DFT results

PBE+SOC run on Pb3Sn3S3TeSe2 [Cm] (remark: doubtful: it includes the strain energy of another functional's geometry) finished: energy relative to the composition-weighted average of PbSnSSe and PbSnSTe in their R3m forms = 6.256 meV atom⁻¹